Calculated properties

When SrMgZnIn2 (space group No. 119) is calculated with r2SCAN meta-GGA, the bulk resistivity at room temperature is 19.1 μΩ-cm. When LaAlSeS (space group No. 6) is calculated with mBEEF (remark: doubtful), the hole eff. mass (directional harmonic avg.) is 1.167 mₑ. When Ir2Ag5 (space group No. 12) is calculated with r²SCAN+rVV10, the volume is 16.2 Å^3/atom. We ran r2SCAN meta-GGA on Mn2HfGeN4 (space group No. 8) (remark: not the ground state) and found that its mean bond length between the Mn site and its 3 nearest neighbours is 2.089 Å. When LaTeSe2O (space group No. 129) is calculated with r2SCAN meta-GGA, the lowest optical phonon frequency at Γ (imaginary shown as negative) is 41.10 1/cm. We ran HSE06 hybrid DFT on Ca2La4Sn2ON (space group No. 139) and found that its volume is 25.2 Å^3/atom. We ran HSE06 hybrid DFT on CaTiSb2 (space group R3m) and found that its formation energy per atom is -0.72 eV atom⁻¹. When ZrTa2C (space group Cmmm) (+2% biaxial strain in the (001) plane, other dimensions held) is calculated with optPBE-vdW, the density of states within about 0.2 eV of the Fermi energy is 0.606 states/eV per atom, the Fermi velocity averaged over the Fermi surface is 3.326 10⁵ m/s, the strain energy is 17.77 meV per atom and the ⟨σ∥⟩ (tension positive) is 8.252 GPa. When ordered NaGa0.5Al0.5O2 (space group No. 82) is calculated with r2SCAN meta-GGA, the volume is 12.5 Å^3/atom. We ran r2SCAN meta-GGA on Na2PbHgCl6 (space group No. 146) (ε_[1-100] = +1.5%, uniaxial) (remark: without LO-TO splitting) and found that its highest phonon wavenumber at q = 0 (without LO–TO splitting) is 239 1/cm. When ordered Sc0.6In0.2Al0.2N (space group No. 107) is calculated with r2SCAN meta-GGA, the hole eff. mass (directional harmonic avg.) is 0.379 mₑ. When TiPtSi (space group No. 216) is calculated with r2SCAN meta-GGA, the polycrystalline Poisson's ratio ν (Hill average) is 0.312, the polycrystalline P-wave velocity is 5.648 km/s, the transverse acoustic velocity vT in polycrystalline form is 2.954 km/s and the Debye temperature ΘD from the average sound velocity is 383.6 K.